| Compound | Space group | Case | Functional | Remark | Result |
|---|---|---|---|---|---|
| V4AlC2P | P-6m2, No. 187 | (11-20) surface, 4.4 Å thick layer | LDA | - | vacuum work function 4.7 eV |
| CsO2Cl | Cmcm, No. 63 | (100) surface, 12.9 Å thick layer | PBEsol+D3 | doubtful: it includes the strain energy of another functional's geometry | γ_surf 0.4 J/m2 |
| SnZnS2 | Cm, No. 8 | 2D sheet, 2L | r2SCAN+D3(BJ)-ATM+SOC | doubtful | E_vac − E_VBM 6.1 eV |
| Ba2LaFe3O9 | P-3m1, No. 164 | neutral iron vacancy (site 1 of 2), 45-site supercell | PBEsol | - | near-Fermi-level density of states (DOS, window half-width ≈ 0.4 eV) 0.266 states/eV per atom; spin polarization ratio near the Fermi energy -42.04 %; total spin moment per cell 26.28 μB; highest spin moment of any atom 3.021 μB |
| RbNbS3 | Cmc2_1, No. 36 | (010) surface, 12.2 Å thick layer | PBEsol | - | γ_surf 0.1 J/m2 |
| Ir2CoPt | R3m | - | HISS | - | net magnetization 0.7 μ_B/atom |
| RhPdGa | I4mm, No. 107 | neutral palladium-on-gallium antisite defect, 27-atom simulation cell, with respect to the elemental phases | BEEF-vdW | doubtful: it includes the strain energy of another functional's geometry | formation energy E_f 1.8 eV |
| Ca2Pd3Ag | P6_3/mmc, No. 194 | - | TPSS | - | near-Fermi-level density of states (DOS, window half-width ≈ 0.4 eV) 0.414 states/eV per atom |